Simulation summary

- gaseous CuCl(NMe3)⁺, doublet, cation of: chloro(trimethylamine)copper: ωB97X-D3(BJ) Cu–Cl distance 2.044 Å, Cu–N distance 1.917 Å, Cl-Cu-N bond angle 149 deg
- corundum (Al₂O₃), interstitial P, charge state +3, free-carrier scattering neglected, defect concentration 1 × 10²⁰ cm⁻³: HSE06 (partly with r²SCAN force constants) + T-matrix and Boltzmann transport (remark: the same calculation in r2SCAN missed its lab check on dopants that give free carriers; the defect's scattering is probably a little low) average rate of phonon scattering by defects at 2 THz from bond-stiffness changes alone 1.7 ns⁻¹, average rate of phonon scattering by defects at 3 THz from bond-stiffness changes alone 9.8 ns⁻¹, average rate of phonon scattering by defects at 4 THz from bond-stiffness changes alone 42 ns⁻¹, average rate of phonon scattering by defects at 6 THz from bond-stiffness changes alone 360 ns⁻¹, average rate of phonon scattering by defects at 8 THz from bond-stiffness changes alone 310 ns⁻¹, average rate of phonon scattering by defects at 12 THz from bond-stiffness changes alone 280 ns⁻¹
- HfO₂ with the monoclinic P21/c structure, Ba acceptors on 3.12% of the cation sublattice, O-site vacancies (1.56%) providing charge compensation, lattice-matched to the polar phase's (111) plane under -1% biaxial strain, own minimum-energy orientation, cation disorder from a single Hf₃₁BaO₆₃ SQS: HSE06 on r²SCAN+rVV10 geometries (remark: not checked against measurements) computed energy band gap (counting any defect levels) 5.64 eV
- c-CCHCH₂CHCHCHCH₂CH/Rh(111): optB88-vdW//rev-vdW-DF2 (remark: the same calculation in rev-vdW-DF2 missed its lab check) ΔE_form (ref. CH₄(g) and H₂(g)) 6.80 eV
- In-Ga-Zn oxide (amorphous, 2:2:1 metal atomic ratio), Ga atom (bonded to 4 O at 1.84 to 1.87 Å) (the higher in coupling of 2 such), defect-free, melt-quenched sample 5: LAK on r²SCAN geometries (remark: such values missed their lab check; a learned potential made the glass) ⁷¹Ga quadrupolar coupling constant C_Q 9.6 MHz
- Si (space group Fd-3m), magnesium impurity on a silicon site at a pure-edge Lomer dislocation, Burgers vector 1/2⟨110⟩, line along ⟨110⟩, glide plane (001), core structure: 5/7 ring, one defect per 15.4 Å of line: HSE06 on r²SCAN geometries (remark: the same calculation in r2SCAN missed its lab check; the crystal between the cell's cores is strongly sheared) binding energy to the dislocation (positive = attractive) at a Fermi level 0.23 eV above the VBM 1.76 eV, binding energy to the dislocation (positive = attractive) at a Fermi level 0.93 eV above the VBM 2.13 eV
- NiSi₂ (space group Fm-3m), free-standing (110) slab, 0.38 nm thick,, 2 ML thick: PBEsol on rescaled r²SCAN geometries (remark: not checked against measurements) excess energy with respect to bulk at 0 K 0.626 eV/atom, excess energy per unit nominal surface area at 0 K 1.46 J/m²
- T-phase (P4mm) BaTiO₃ (001) layer between two grounded Pt (001) contacts, ferroelectric thickness 17 cation layers, TiO₂ terminal planes, -2% strain along both in-plane axes, fcc platinum contacts strained to match the film, ideally abrupt interfaces, one domain: r²SCAN+rVV10 (remark: not checked against measurements; sensitive to the k-mesh; carriers spilled into the film in r2SCAN+rVV10, so barriers and fields reflect a pinned band edge, not the interface) electric displacement field (D) at the film midplane 38.3 μC cm⁻²
- monoclinic (P21/c) ZrO2 with Sc on 6.25% of the cation sites and compensating vacancies on 1.56% of the O sites, clamped to the polar phase's (001) plane at +3% biaxial strain, in its own lowest orientation, one quasi-random Zr30Sc2O63 cell: HSE06 on r²SCAN+rVV10 geometries (remark: not checked against measurements) total energy difference with respect to the Pca2_1 ferroelectric film -126.4 meV per formula unit
- Si₂N₂O glass, reaction Si-O + HF → Si-F + H-O of one molecule with one Si-O bond, for one representative 1.64 Å Si–O bond, attacked Si coordinated by 1 O and 3 N, leaving O by 2 Si, Si–O–Si angle 114°: r²SCAN+rVV10 (remark: a learned potential made the glass; the attacked bond doesn't fully break) zero-point vibrational energy (ZPVE) correction to the saddle-point energy relative to the free molecule and the gas-free glass 0.04 eV, ΔZPE of reaction (vs. free molecule + bare glass) 0.06 eV
- HCHO(ads) → CH₂(ads) + O(ads) on Si-terminated C54-phase TiSi₂(111): r²SCAN+rVV10//rev-vdW-DF2 (remark: the same calculation in rev-vdW-DF2 missed its lab check) activation energy from the adsorbed reactant 0.67 eV, saddle-point energy with respect to the gaseous reactant -1.06 eV
- amorphous phase of InGaZnO₄ (3 K/ps quench), O atom (bonded to 2 In and 2 Ga; 2.91 Å from the defect) at an O vacancy holding one H (charge +1; as H on metal; the missing O was bonded to 3 In; nearest metals In at 2.1 Å, In at 2.1 Å, In at 2.2 Å, Zn at 2.9 Å and Ga at 3.4 Å): DFT (r2SCAN) (remark: not checked against measurements; a learned potential made the glass; without the cell's charged background, about 0.2 eV higher per unit of positive charge; with the core hole its sign may differ) ΔEB(O 1s, initial state) with respect to the pristine-film O average 0.69 eV, initial-state ΔBE(O 1s) vs. the same atom without the defect 0.20 eV